Simulation summary

DFT (PBEsol) predicts that the (11-20) surface of Ru3Ir (space group P-6m2) (8.1 Å film) has a work function of 4.66 eV. N12 gives a (100) slab of Sc4RuCo (space group I422) (6.3 Å thick) a work function of 2.49 eV. DFT (LDA) gives a (100) slab of CuClI (space group P-1) (12.0 Å thick) a work function of 6.30 eV. hybrid DFT (HSE06) gives a (100) slab of Sn5Se5S (space group C2/m) (18.3 Å thick) a work function of 5.24 eV. DFT (r2SCAN) gives a (110) film of Zr3Ti2Zn (ca. 9 Å thick, outermost titanium exchanged for manganese) a work function of 3.50 eV. v2-sregTM gives a (001) slab of Mg5Rh4Ga2 (space group P-1) (14.9 Å thick) a work function of 4.41 eV. DFT (PBEsol) predicts that a (010) slab of ordered Ta0.5Nb0.5W3 (space group Imm2) (4.5 Å thick) has a work function of 4.68 eV. hybrid DFT (HSE06) gives a (110) slab of MgPt2Al (space group P4/mmm) (4.1 Å thick) a work function of 4.40 eV. rev-vdW-DF2 predicts that a (100) film of PtZn3 (ca. 8 Å thick, outermost platinum exchanged for palladium) (remark: doubtful) has a work function of 4.73 eV. HSE12s gives a (11-20) slab of IrCo4Ni3 (space group P3m1) (5.1 Å thick) (remark: doubtful) a work function of 4.38 eV. DFT (r2SCAN) gives a (010) slab of Sc2CuGa2 (space group C2/m) (4.1 Å thick) a work function of 3.82 eV. DFT (PBEsol) predicts that a (11-20) film of Mg2YAs2 (approximately 11 Å thick, indexed in the ordered unit cell, with Al on the outermost Mg sites) has a work function of 4.09 eV.